Simulation summary

With rVV10, we obtain for PbMnBr2I2 in C2/m (on the lattice of PbCdBr2I2) a lowest zone-center optical phonon frequency (negative if imaginary) of 37.04 cm⁻¹.

Calculations on RbNa2BiBr6 in R3 with r²SCAN yield a lowest zone-center optical phonon frequency (negative if imaginary) of 37.30 cm⁻¹, a direction-averaged optical dielectric constant of 3.186, a mean long-wavelength refractive index of 1.785 and a birefringence (ne − no) of -0.015.